DFT results

Task: estimate the derived from HSE06, and from the study of a defect (r2SCAN, against HSE06's band edges) result for vanadium substituting for Al in Al₅P₃Te₃ [Cc].
Answer: separation of the V acceptor level EA from the nearer of EV and EC 0.23 eV